## (EtCp)Ir(CHD)/H2 thermal ALD process for Ir on Ir(100), doses: 10 Pa for 2 s then 100 Pa for 10 s, with 5 s purges, chd: 1,3-cyclohexadiene
a mean-field microkinetic model on rev-vdW-DF2 (worse than guessing on published processes) results
remark: this model missed its lab check; the model has no sink for the precursor's carbon, so any that stays limits growth; no sign that the precursor is stable; the precursor may go on decomposing, so the real window may end far lower; the film may be impure
maximum deposition temperature within the ALD window, scanned from 50 to 400 °C: 400 °C